According to r²SCAN, Ar trapped at a vacancy of Al in CuAl2 (space group I4/mcm) (Ar next to 11 Al and 4 Cu) has a vibrational energy ħω of Ar in the fixed host (lowest of three modes) of 20 meV, a vibrational energy ħω of Ar in the fixed host (middle of three modes) of 25 meV and a vibrational energy ħω of Ar in the fixed host (highest of three modes) of 26 meV.

According to LAK on r2SCAN geometries, B-substituted 3C-SiC (F-43m, 1.56% of the C sublattice, dopant concentration 7.6×10²⁰ cm⁻³) (periodically doped with neutral impurities, r2SCAN cell parameters from before doping, excluding SOC) (remark: not checked against measurements; its carriers are neither clearly free nor bound; the valence band edge is ill-defined) has a computed mean energy of the minority-spin impurity band in the gap (above the valence band edge) of 0.22 eV, a computed bottom of the minority-spin impurity band in the gap (above the valence band edge) of 0.03 eV, a computed top of the minority-spin impurity band in the gap (above the valence band edge) of 0.34 eV, a filling of the minority-spin impurity band in the gap of 53 %, a share on B of the minority-spin impurity band in the gap of 18 % and a share on B's neighbors of the minority-spin impurity band in the gap of 17 %.

According to r2SCAN+rVV10, one Cl2 molecule in fluorosilicate glass (SiOF) with 7% F (modelled as Si36F8O68) (at one cell's lowest site, centred 2.8 Å from the nearest atom of the undisturbed glass, closest contact Cl to O 2.82 Å, at rest) (remark: the glass is a bond-switching model) has a harmonic wavenumber of the guest with the glass held still (highest mode) of 550 cm-1, a harmonic wavenumber of the guest with the glass held still (2nd highest mode) of 120 cm-1, a harmonic wavenumber of the guest with the glass held still (3rd highest mode) of 90 cm-1, a harmonic wavenumber of the guest with the glass held still (4th highest mode) of 80 cm-1, a harmonic wavenumber of the guest with the glass held still (5th highest mode) of 70 cm-1 and a harmonic wavenumber of the guest with the glass held still (6th highest mode) of 50 cm-1.

According to HSE06, La incorporated on the Zn sublattice in ZnO (net charge +1 e) has an on-site force constant of La (softest direction) of 14.1 eV/Å², an on-site force constant of La (intermediate direction) of 16.7 eV/Å² and an on-site force constant of La (stiffest direction) of 16.7 eV/Å².

At the detailed balance with unit sticking on r2SCAN+rVV10//rev-vdW-DF2 level, Ru(CO)4 adsorbate on RuAl(100), Al-terminated (remark: the same calculation in rev-vdW-DF2 missed its lab check on binding energies) shows a log10 of the desorption rate constant in s⁻¹ (200 °C) of -15.3, a log10 of the desorption rate constant in s⁻¹ (300 °C) of -9.6 and a log10 of the desorption rate constant in s⁻¹ (400 °C) of -5.6.

At the PBEsol level, a random distribution of interstitial oxygen in Ru (space group No. 194) (12.0 for every 100 atomic sites of the perfect crystal) shows a root-mean-square displacement of the atoms from their lattice sites of 0.23 Å, a largest principal strain against the perfect crystal at equal volume (in any cell, uncertain by up to 2 points) of 2.3 % and a mean number of Ru neighbors of an interstitial of 4.

At the r²SCAN level, an O atom (of a hydroxyl; neighbours Zn at 2.01 Å (which has 4 O), Zn at 2.02 Å (4 O), Zn at 2.04 Å (4 O); H at 0.979 Å; 0.98 Å from the defect) at interstitial H (charge +1; as a hydroxyl; nearest metals Zn at 2.5 Å, Zn at 2.5 Å, In at 2.7 Å, Zn at 2.7 Å and In at 3.0 Å) in amorphous 2:1:3 indium-gallium-zinc oxide (remark: not checked against measurements; a learned potential made the glass; without the cell's charged background, about 0.2 eV higher per unit of positive charge; with the core hole its sign may differ) shows an initial-state O 1s binding-energy shift (relative to its element's mean in the defect-free film) of 1.46 eV and an initial-state O 1s binding-energy shift (relative to the same atom without the defect) of 1.61 eV.

According to optB88-vdW//rev-vdW-DF2, the elementary step *HI → *H + *I on the Si-terminated tetragonal WSi2(112) surface (remark: the same calculation in rev-vdW-DF2 missed its lab check) has an activation barrier from the adsorbed reactant of 0.04 eV and an energy of the transition state relative to the gas-phase reactant of -0.33 eV.

According to RPBE//r2SCAN+rVV10, a full inhibitor layer of (dimethylamino)trimethylsilane (bound by SiMe3(NMe2) → SiC5H14N* + ½ H2) on clean Pt(111) (supercell area 1.67 nm², surface density 1.8 molecules per nm²) (remark: r2SCAN+rVV10 missed its lab check on layers' densities and losses) has a mean reaction energy per molecule of 0.96 eV and a reaction energy of putting back the most weakly held molecule of 1.21 eV.

According to r2SCAN+rVV10, the reaction HfCl4 → HfCl3* + Cl* at a full inhibitor layer of 1,2-ethanedithiol (bound by ethanedithiol → C2H4* + 2 S* + H2; 2.0 per nm²), less one molecule per cell, on clean W(110) (1.48 nm² periodic slab model) (remark: not checked against measurements; from a constrained structure, not a true saddle; the inhibitors move aside, over an unknown barrier) has a transition-state energy (relative to the separated reactants) of -2.07 eV, an activation barrier (from the adsorbed state) of 0.12 eV and a shift of the transition-state energy by the inhibitor (inhibited less uninhibited surface, each at its best site) of 0.95 eV.

At the LC-ωPBE-D3(BJ)/SMD//B3LYP-D4 level, the aqueous cleavage of the Si-O bond of SiF2-O in the ring SiF2O(SiH2O) (a cluster model of strained SiO2) by water (3 further explicit waters, in pure water, associative path) (remark: this method missed its lab check; in ωB97M-V/SMD it lies below a neighboring minimum, so is no barrier from that side) shows a Gibbs energy of the second transition state relative to the separated reactants (H transfer, 25 °C) of -42.9 kJ/mol and a Gibbs energy of the third transition state relative to the separated reactants (Si-O breaks and H transfer, 25 °C) of -48.1 kJ/mol.

According to HSE06, Re incorporated on the Ga sublattice in GaN (lowest-energy configuration for each charge state) (remark: not checked against measurements) has a relaxation volume (charge +1, Fermi level at the valence band top) of 4.2 Å³, a relaxation volume (charge +1, Fermi level at the conduction band bottom) of 10.3 Å³, a slope of the formation energy with tensile biaxial strain in the (001) plane (charge +1, Fermi level at the valence band top) of -139 meV/%, a slope of the formation energy with tensile strain under uniaxial stress along [100] (charge +1, Fermi level at the valence band top, minimum over orientations) of -56 meV/% and a slope of the formation energy with tensile strain under uniaxial stress along [100] (charge +1, Fermi level at the valence band top, maximum over orientations) of -43 meV/%.

According to optB88-vdW//rev-vdW-DF2, the reaction AlH2(N(CH3)2)* → AlH(N(CH3)2)* + H* on Al-terminated γ-TiAl(110) (remark: this method puts whole depositions too far uphill) has a reaction energy (each species adsorbed separately) of -0.40 eV.

According to scalar-relativistic LDA, an isolated neutral F–Hf atom pair (lowest electronic state found, relative to the separated-atom limit) (remark: not checked against measurements; lacks spin-orbit coupling, which matters here) has an interaction energy (0.8 Å apart) of 156.8 eV, an interaction energy (0.9 Å apart) of 90.11 eV, an interaction energy (1 Å apart) of 51.86 eV, an interaction energy (1.1 Å apart) of 28.35 eV, an interaction energy (1.2 Å apart) of 13.59 eV and an interaction energy (1.3 Å apart) of 4.247 eV.

According to rev-vdW-DF2, the reaction SiH3* → SiH2* + H* on Si-terminated TiSi(210) (axes b < c < a) (remark: not checked against measurements) has a reaction energy (each species adsorbed separately) of 0.07 eV.

At the ωB97M-V/SMD//B3LYP-D4 level, the GeH(GeH3)F–H + HF reaction in water (Ge–H cleavage, germanium cluster model) (associative pathway, 3 additional explicit waters, etchant concentration 1 mol/L) (remark: this method missed its lab check; the change with temperature is unreliable; ωB97M-V's barriers for Ge and SiGe are far above those from measured etch rates) shows a Gibbs energy barrier at 80 °C (largest rise from the reactants or any minimum reached first) of 135.7 kJ/mol and a log10 of the Eyring rate per bond in s⁻¹ (80 °C, 1 mol/L of etchant) of -7.2.

At the r2SCAN+rVV10 level, the reaction [C6H6N]* + Hf(NMe2)4 → NMe2* + [C6H6N]Hf(NMe2)3 (Hf(NMe2)4 = tetrakis(dimethylamido)hafnium) at a full inhibitor layer of aniline (bound by aniline → C6H6N* + ½ H2; 4.3 per nm²), less one molecule per cell, on clean NiAl (110) facet (0.92 nm² periodic slab model) (remark: not checked against measurements) shows a reaction energy (from the separated reactants to the adsorbed products) of 1.03 eV and a reaction energy (from the separated reactants to the separated products) of 0.19 eV.

According to RPBE//r2SCAN+rVV10, the reaction O-MoCl4* + Si2H6 → O-MoHCl3* + SiH2(SiH3)Cl (ligand swap with a co-reactant; following O-H* + MoCl5 → O-MoCl4* + HCl; the grafted Mo is bonded to one O of the surface) on alpha-cristobalite SiO2 (101) surface, single silanol coverage 4.9 /nm² (1.63 nm² simulation cell) (remark: not checked against measurements) has an adsorption energy before reaction (negative if bound) of 0.22 eV, a reaction energy (from the separated reactants to the separated products) of -0.03 eV, a reaction energy (from the separated reactants to the adsorbed products, before desorption) of 0.41 eV and a desorption energy of the gaseous product of -0.44 eV.

At the RPBE//r2SCAN+rVV10 level, the ligand transfer F* + SiHCl(CH3)2 → Cl* + SiHF(CH3)2, which hands Cl to a top Al atom (originally bonded to 4 F and 2 O) on AlOF in amorphous form (in-plane supercell area: 1.39 nm2) (remark: not checked against measurements; one site of one small amorphous model; the starting site has a lower form) shows an adsorption energy before reaction (negative if bound) of -0.03 eV, a reaction energy (from the separated reactants to the separated products) of 0.10 eV, a reaction energy (from the separated reactants to the adsorbed products, before desorption) of -0.19 eV and a desorption energy of the gaseous product of 0.29 eV.

At the r²SCAN level, an O atom (bonded to 1 In, 2 Ga and 1 Zn; 3.01 Å from the defect) at an O vacancy holding one H (charge +1; as H on metal; the missing O was bonded to 2 In and 1 Ga; nearest metals Ga at 1.7 Å, In at 2.2 Å, In at 2.3 Å, Zn at 2.7 Å and Zn at 3.5 Å) in amorphous 4:2:3 indium-gallium-zinc oxide (remark: such values missed their lab check; a learned potential made the glass) shows a quadrupole coupling C_Q of ¹⁷O of 2.11 MHz and a field-gradient asymmetry η of 0.84.

According to transition-state theory on HSE06-D3(BJ)//r2SCAN+rVV10 (no better than guessing on published processes), the initial uptake of MoCl5 after the inhibitor (dimethylamino)trimethylsilane (100 Pa; a full layer wherever it stays) on H-terminated Si(100)-(2×1) (one H per dimer atom) vs. a-SiO2 (4.1 OH/nm²) (at 10 Pa precursor) (remark: r2SCAN+rVV10 missed its lab check on sticking probabilities; first steps on ideal surfaces, not a film's selectivity; one patch of a glass that a learned potential made; the slab has a lower form; this approach missed its lab check on selectivity) has a log10 of the uptake rate on H-terminated Si over that on SiO2 (250 °C) of 13.7.

According to scalar-relativistic r2SCAN, an isolated neutral Li–Lu atom pair (lowest-energy electronic solution found, classical scattering integral over the repulsive part of the pair potential, energy as E_CM) (remark: not checked against measurements) has a momentum-transfer cross section (at 100 eV) of 2.13 Å², a momentum-transfer cross section (at 300 eV) of 1.11 Å², a momentum-transfer cross section (at 1000 eV) of 0.501 Å² and a momentum-transfer cross section (at 3000 eV) of 0.213 Å².

According to HSE06 on r2SCAN geometries, an O atom (bonded to 1 In and 3 Zn; 3.35 Å from the defect) at an O vacancy (charge 0; the missing O was bonded to 2 In and 3 Zn; nearest metals Zn at 1.7 Å, In at 2.0 Å, Zn at 2.2 Å, Zn at 2.6 Å and In at 2.6 Å) in indium zinc oxide (amorphous, 1 In per 1 Zn) (remark: such values missed their lab check; a learned potential made the glass) has a quadrupole coupling C_Q of ¹⁷O of -2.66 MHz.

According to r²SCAN, a Zn atom (neighbours O at 1.92, 1.92, 2.02 and 2.32 Å; nearest metal Ga at 2.87 Å; 2.09 Å from the defect) at an O vacancy (charge +1; the missing O was bonded to 4 Zn; nearest metals Zn at 1.7 Å, Zn at 2.1 Å, Zn at 2.1 Å, Zn at 2.6 Å and Zn at 3.2 Å) in gallium zinc oxide (amorphous, 1 Ga per 2 Zn) (remark: a learned potential made the glass; this form is never the stable one in HSE06) has a net s spin on the atom (in its PAW sphere) of 0.002 electrons, a net p spin on the atom (in its PAW sphere) of 0.009 electrons and a net d spin on the atom (in its PAW sphere) of 0.017 electrons.

According to rev-vdW-DF2//r2SCAN+rVV10, the etch reaction LaF3(s) + Hacnac(g) → LaF2(acnac)(g) + HF(g) (acnac = 4-iminopent-2-en-2-olate) of bulk crystalline LaF3 (space group P-3c1) (remark: only r2SCAN+rVV10 has a lab check's verdict) has an overall reaction energy per atom removed of 3.99 eV.

According to RPBE, F in an interstitial position in Co (space group No. 225) (FM order, additional low-lying site, 6 Co around F, nearest perfect-crystal Co site 1.78 Å away) (remark: rough, from a coarse k-mesh) has a relaxation volume of 14.2 Å³.

At the HSE06 on r2SCAN+rVV10 geometries level, anatase-phase TiO2 (pseudomorphic (112) layer, equibiaxial strain -0.5%, crystal symmetry C2/c) (remark: not checked against measurements) shows a computed band gap of 3.68 eV.

At the r2SCAN molecular dynamics level, the silicon recoil atom in Si (space group No. 227) (T = 0 K, 144 atoms, CN = 4 (Si), initial velocity along [-1 -0.32 -0.49], 54° off the PKA→bonded neighbor vector, impact parameter b = 0.6 Å to Si 4.5 Å ahead) shows a farthest excursion of the struck atom (after a recoil of 6.91 eV) of 2.06 Å, a farthest excursion of the struck atom (after a recoil of 8.29 eV) of 2.41 Å, a farthest excursion of the struck atom (after a recoil of 9.95 eV) of 2.75 Å, a farthest excursion of the struck atom (after a recoil of 11.9 eV) of 3.10 Å, a farthest excursion of the struck atom (after a recoil of 14.3 eV) of 3.74 Å and a farthest excursion of the struck atom (after a recoil of 15.7 eV) of 4.99 Å.

According to ωB97M-V//ωB97X-D3(BJ), the gas-phase dissociative ionization e⁻ + GeCl2(OtBu) → GeCl(OtBu)⁺ + Cl + 2 e⁻ (remark: not checked against measurements) has a thermochemical threshold energy at 0 K of 11.11 eV.

At the r²SCAN level, Si in an interstitial position in Ti2CN (space group No. 141) (atomically ordered alloy) (remark: not checked against measurements) shows a solution energy (against bulk Si) of 7.09 eV.

At the optB88-vdW//rev-vdW-DF2 level, SiCl3CH3 dissociation into CH3 and SiCl3 on the Ni-terminated (100) surface of δ-Ni2Si (lattice axes b < a < c) (remark: not checked against measurements) shows a reaction energy (each species adsorbed separately) of -0.18 eV.

At the PBEsol ΔSCF on HSE06 geometries level, an added C atom (bonded to 1 H at 1.09 Å and 3 O at 1.39 to 1.42 Å; 0.6 Å into the amorphous InGaZnO4 from the interface) at C on O's site with added H (charge +4; spin moment 1 μB; 0.4 Å into the amorphous InGaZnO4 from the interface) in a stack of amorphous Al2O3 film on amorphous InGaZnO4 (remark: atoms' shifts narrowly missed their lab check; one small model of the interface; the mean of any spin-split line; includes a wider rearrangement of the stack; atoms move off their sites; a lower structure may be missing) shows a core-level C 1s binding energy (from the valence band maximum of amorphous InGaZnO4, calibrated to one measured line) of 287.90 eV.